Computed values

Calculations on Ga2AlSb3 in Cm with DFT-PBEsol (remark: doubtful: the gap is so narrow that the bands may be inverted) yield an orientationally averaged effective hole mass (harmonic average) of 0.053 m_e.